{"compound": "CsLiBr2", "space_group": "P4/mmm, no. 123", "method": "PBEsol", "remark": "doubtful: the cell and its end members may not have kept one structure", "mixing energy relative to LiBr and CsBr in the Fm-3m structure [meV/atom]": 270.1}